- the reaction CH2N* → CH2* + N* on Mo(321): harmonic transition-state theory on r²SCAN+rVV10//rev-vdW-DF2 (remark: the same calculation in rev-vdW-DF2 missed its lab check on barriers) log10 of the forward rate constant in s⁻¹ (200 °C) 6.3, log10 of the forward rate constant in s⁻¹ (300 °C) 7.6, log10 of the forward rate constant in s⁻¹ (400 °C) 8.5, log10 of the backward rate constant in s⁻¹ (300 °C, per site at unit coverages) 3.6
- monoclinic InGaZnO4 (IGZO) [No. 10], W substituting for In (W(In)), with its cations ordered, on the In site with 6 O neighbours at a mean 2.19 Å, net spin 1 μB at charge +2 and 2 μB at charge +1: DFT-HSE06 (remark: from an extrapolated curve; such barriers missed their lab check, and real ones can be far lower) Marcus capture barrier (electron capture at charge +2) 0.07 eV, Marcus capture barrier (hole capture at charge +1) 0.76 eV
- amorphous mixed oxide of indium, gallium and zinc in the atomic proportions 4:2:3, O atom (bonded to 1 In, 1 Ga and 1 Zn at 1.81 to 2.23 Å), defect-free, quenched sample 4: DFT-r2SCAN (remark: such values missed their lab check; a learned potential made the glass) quadrupole coupling C_Q of ¹⁷O 4.55 MHz, field-gradient asymmetry η 0.67
- the gas-phase insertion TaBr5 + SiCl2 → Ta(SiBrCl2)Br4: ωB97X-D3(BJ) (remark: the bond is only partly broken in the product) Hirshfeld charge on the Ta in the product 0.36 e, Hirshfeld charge on the Si in the product 0.18 e
- amorphous Al2O3 bearing 7.2 OH groups per square nanometer, C atom (bonded to 3 H and N; one of 2 alike) of intact adsorbed HNMe2, coverage 0.90 per nm²: HSE06 ΔSCF on r²SCAN+rVV10 geometries (remark: one small patch, and a learned potential made the glass; the surface is metastable, as it has a lower form) core-level C 1s binding energy (from the vacuum level of the adsorbate-free surface, calibrated to one measured line) 291.49 eV
- bare Ru(0001), tricarbonyl(trimethylenemethane)ruthenium adsorbed on a full inhibitor layer of butylphosphonic acid (bound by BuPO3H2 → PC4H10O3* + ½ H2; 5.7 per nm²), less one molecule per cell,, 1.57 nm² cell, gas at 10 Pa: transition-state theory on r²SCAN+rVV10 (remark: not checked against measurements; the reference layer relaxed to a lower form; with estimated vibrations) log10 of the equilibrium fractional coverage by the intact molecule, ignoring reactions (250 °C) -9.8
- beta-gallium oxide [No. 12], C substituting for O (C(O)), threefold (two tetrahedral Ga neighbors) O site, charge +4, C relaxed off the site, like an interstitial beside a vacancy, no free-carrier scattering, 1e20 defects/cm³, averaged over directions: HSE06 (partly with r²SCAN force constants) + T-matrix and Boltzmann transport (remark: the same calculation in r2SCAN missed its lab check on dopants that give free carriers; the defect's scattering is probably a little low; probably a little high, from the phonon mesh; rough, as an atom is too loosely held to be harmonic) reduction of the lattice thermal conductivity at 300 K 52 %, added thermal resistivity at 300 K 67 m K/kW
- 3R-molybdenum disulfide, Zr substituting for Mo (Zr(Mo)), with the pure elements as reservoirs: r²SCAN+rVV10 with HSE06 band edges (remark: not checked against measurements) formation energy with Fermi level in mid gap -1.18 eV, most stable charge with Fermi level in mid gap -1 e